With GGA-PBEsol, we obtain for tetragonal Ba₂Pb₂HfZr₃O₁₂ (P4̄m2, No. 115) (remark: doubtful: the cell and its end members may not have kept one structure) a mixing enthalpy with respect to Fm3̄m BaPbHf₂O₆ and Fm3̄m BaPbZr₂O₆ of -0.045 meV atom⁻¹. With HSE06 hybrid DFT, we obtain for tetragonal Ba₂Pb₂Hf₃ZrO₁₂ (P4̄m2, No. 115) (remark: doubtful: the cell and its end members may not have kept one structure) a mixing enthalpy with respect to Fm3̄m BaPbHf₂O₆ and Fm3̄m BaPbZr₂O₆ of -0.029 meV atom⁻¹.